Crystal & Space group & Functional & Result \\
\hline
PdCoYSi$_{2}$ & I$\bar{4}$m2, tetragonal & DFT-r2SCAN & V$_{zz}$ at the Pd nucleus 0.44 ×10²¹ V/m²; EFG asymmetry parameter η at the Pd site 0.10; unsigned quadrupole coupling constant (QCC) of Pd 6.98 MHz; highest Pd NQR frequency 2.09 MHz; V$_{zz}$ at the Si nucleus 1.43 ×10²¹ V/m²; EFG asymmetry parameter η at the Si site 0.02 \\
HoDyK$_{2}$Se$_{4}$ & P2/m, monoclinic & r2SCAN+rVV10 & atomic volume 28.2 Å³/atom \\